Computed values

| compound | space group | system | functional | remark | cell spin magnetic moment [μB] | largest on-site spin moment [μB] |
|---|---|---|---|---|---|---|
| WMo2S3Se3 | P3m1, no. 156 | neutral S(Mo) (next to 3 S and 3 Se), 36-atom supercell | r²SCAN+D3(BJ) | doubtful: the moment doesn't fit the electron count, so bands are partly filled on this k-mesh | 0.502 | 0.099 |